Calculations on CdInPS in R3m, rhombohedral with DFT-LDA yield an average volume per atom of 24.6 Å³ per atom.
Calculations on MgHg2S3 in Cc, monoclinic with DFT (PBEsol) yield an electron band mass of 0.09 m₀.
Calculations on AgCNS in R3m, rhombohedral (+1.5% strain applied along the [1-100] axis) with DFT (PBEsol) yield a lowest optical phonon frequency at Γ (imaginary shown as negative) of 66.39 cm⁻¹, a relative permittivity εr (electronic contribution, averaged over directions) of 3.794 and a directionally averaged long-wavelength refractive index of 1.948.
Calculations on AgSc2AsSe2 in I-4m2, tetragonal with PET-OMat-S (machine-learned potential) yield an E_form of -0.94 eV atom⁻¹.